First-principles data

Formula	Symmetry	Functional	Remark	Hole mass (harmonic mean over directions) [m_e]
MgLi2SiTe4	I-42m, no. 121	DFT (r2SCAN)	doubtful	1.006